[DFT (PBEsol)] FeGeSiO6 [P2] (remark: doubtful: it includes the strain energy of another functional's geometry): formation energy per atom = -1.64 eV atom⁻¹
[DFT (PBEsol)] Ba2CuTe3 [P-6]: formation energy per atom = -0.73 eV atom⁻¹
[DFT (PBE)] Zr4Al2CO [P-3m1] (remark: doubtful: it includes the strain energy of another functional's geometry): formation energy per atom = -1.07 eV atom⁻¹
[DFT (PBEsol)] InBAs2 [P3m1]: formation energy per atom = 0.28 eV atom⁻¹